Simulation summary

We ran DFT (r2SCAN) on an O substitutional on N (site 4 of 6) in ordered Sc0.5In0.5N (space group P3m1) (1 in 18) (remark: doubtful) and found that its cell spin magnetic moment is 0.500 μB and its maximum site-projected spin moment is 0.041 μB.
When a Cl substitutional on S (site 4 of 4) in ordered Hf0.5Ti0.5S2 (space group Pc) (1 in 16) is calculated with LAK, the cell spin magnetic moment is 1.005 μB and the maximum site-projected spin moment is 0.795 μB.
When a B substitutional on C in zinc-blende tin carbide (25% B) is calculated with DFT (PBE) (remark: doubtful), the cell spin magnetic moment is 0.312 μB and the maximum site-projected spin moment is 0.067 μB.
We ran DFT (PBEsol) on a Sb substitutional on Zn (site 1 of 3) in Mg3S5SeZn3 (space group P3m1) (1 in 12) (remark: doubtful: the moment doesn't fit the electron count, so bands are partly filled on this k-mesh) and found that its cell spin magnetic moment is 0.778 μB and its maximum site-projected spin moment is 0.183 μB.
When a neutral vacant Al site in AlInO3 (space group R32) (40-atom cell) is calculated with PBEsol+D3, the cell spin magnetic moment is 3 μB and the maximum site-projected spin moment is 0.299 μB.
We ran DFT (PBEsol) on a Te substitutional on I in ordered K0.5Na0.5I (space group R-3m) (1 in 14) and found that its cell spin magnetic moment is 0.999 μB and its maximum site-projected spin moment is 0.396 μB.
We ran DFT (r2SCAN) on a neutral vacant Ti site in HfO8Ti2V (space group Cmmm) (24-atom cell) and found that its cell spin magnetic moment is 0.929 μB and its maximum site-projected spin moment is 0.201 μB.
When N substituting for O (site 3 of 3) in Pb2ZrGeO6 (space group I4mm) (8.33% N) is calculated with DFT (PBE), the cell spin magnetic moment is 1 μB and the maximum site-projected spin moment is 0.863 μB.